Ga at the Cu/TaN coincidence phase boundary, (111) plane of Cu against the Ta-terminated (0001) plane of WC-type TaN, 1 solute per 0.66 nm², 4:3 surface unit cell match, twist angle 30°, TaN strain -0.6% and -0.6% | r2SCAN meta-GGA (remark: not checked against measurements; an idealized interface, with no sites tried inside the TaN) | lowest segregation energy, referenced to a substitutional site in bulk Cu (negative values favour segregation) -0.24 eV
gas-phase formation of W(CH3)Br4 and Al(CH3)2Br from WBr5 and Al(CH3)3 via ligand exchange | PW6B95-D3(BJ)//ωB97X-D3(BJ) (remark: not checked against measurements; strong spin-orbit coupling is left out) | molar reaction enthalpy ΔrH at T = 298 K -66.5 kJ mol⁻¹